Formula; Space group; System; Functional; HSE06+SOC band gap of the bands used [eV]
CuGa₂AsTe₂; I4̄m2; -; r2SCAN's bands fitted to HSE06's (with spin-orbit coupling); 0.77
PbZrO4; I41/a; -; r2SCAN's bands fitted to HSE06's (with spin-orbit coupling); 3.00
Al₂TeSe₄; I4/m; -; r2SCAN's bands fitted to HSE06's (with spin-orbit coupling); 2.18
chalcopyrite CuBS₂; -; -; r2SCAN's bands fitted to HSE06's (with spin-orbit coupling); 2.76
KCu₂NbSe₄; Ama2; -; r2SCAN's bands fitted to HSE06's (with spin-orbit coupling); 2.26
ZnAl₂GeN₄; Pmn2₁; temperature: 300, bands: hse06, carriers: electrons, doping: 19; r2SCAN's bands fitted to HSE06's (with spin-orbit coupling); 4.44
Cd₂SnSiAs₄; I4̄; -; r2SCAN's bands fitted to HSE06's (with spin-orbit coupling); 0.89
ZnIn₂GeN₄; Pmn2₁; temperature: 600, bands: hse06, carriers: electrons, doping: 19; r2SCAN's bands fitted to HSE06's (with spin-orbit coupling); 1.71
NaMgBO₃; C2/c; -; r2SCAN's bands fitted to HSE06's (with spin-orbit coupling); 5.81
Ag₂ZnGeTe₄; I4̄; -; r2SCAN's bands fitted to HSE06's (with spin-orbit coupling); 0.86
Zn₂Ge₃O₈; P4₃32; -; r2SCAN's bands fitted to HSE06's (with spin-orbit coupling); 4.58
Mg₂GeSiP₄; I4̄; -; r2SCAN's bands fitted to HSE06's (with spin-orbit coupling); 2.09
Cd₃Te₂S; Cmc2₁; temperature: 900, bands: hse06, carriers: electrons, doping: 19; r2SCAN's bands fitted to HSE06's (with spin-orbit coupling); 1.54
CdAl₄Sb₄S; I4̄; temperature: 600, bands: hse06, carriers: holes, doping: 19; r2SCAN's bands fitted to HSE06's (with spin-orbit coupling); 1.54
Cu₂HgSiSe₂S₂; C2; -; r2SCAN's bands fitted to HSE06's (with spin-orbit coupling); 1.19
Cu2BeGeSe4; I-4; temperature: 600, bands: hse06, carriers: electrons, doping: 19; r2SCAN's bands fitted to HSE06's (with spin-orbit coupling); 1.48
SrCaSn; Pnma; temperature: 300, bands: hse06, carriers: electrons, doping: 19; r2SCAN's bands fitted to HSE06's (with spin-orbit coupling); 0.64
silicon monoselenide (SiSe); Cmc2₁; -; r2SCAN's bands fitted to HSE06's (with spin-orbit coupling); 0.90
Ga₂SbSe₄; P4/nnc; -; r2SCAN's bands fitted to HSE06's (with spin-orbit coupling); 2.30
MgBeSi₂As₄; I4̄; -; r2SCAN's bands fitted to HSE06's (with spin-orbit coupling); 1.68
MgHg₂Se₃; Imm2; -; r2SCAN's bands fitted to HSE06's (with spin-orbit coupling); 0.89
schafarzikite-type MgSb₂O₄; -; -; r2SCAN's bands fitted to HSE06's (with spin-orbit coupling); 3.40
chalcopyrite silver aluminum telluride; -; -; r2SCAN's bands fitted to HSE06's (with spin-orbit coupling); 1.89
Ga₂SiTe; P4̄m2; temperature: 600, bands: hse06, carriers: electrons, doping: 19; r2SCAN's bands fitted to HSE06's (with spin-orbit coupling); 0.72